DFT results

With DFT (LDA), we obtain for rhombohedral B2PSb (space group R3m, rhombohedral) (biaxial ε∥ = +4.5%, (0001) plane) a calculated direct band gap of 0.861 eV. Calculations on orthorhombic Nb4MoN5 (space group Amm2, orthorhombic) with DFT (r2SCAN) yield an average volume per atom of 10.7 Å^3/atom. Calculations on tetragonal BeGaAlTe4 (space group I-4, tetragonal) (biaxial ε∥ = +0.8%, (001) plane) with PET-MAD-S 1.6+D3(BJ) (machine-learned potential) yield an energy difference ΔE with respect to the unstrained lattice of 0.735 meV atom⁻¹ and a ⟨σ∥⟩ (tension positive) of 0.508 GPa. Calculations on monoclinic Bi2Sb2SeTe5 (space group C2/m, monoclinic) with r²SCAN+D3(BJ) yield a mh* (harmonic average over directions) of 0.141 m0, a highest zone-center phonon frequency of the computed cell of 165.8 cm^-1 and an energy relative to the composition-weighted average of Sb4SeTe5 and Bi4SeTe5 in their C2/m forms of 6.617 meV atom⁻¹.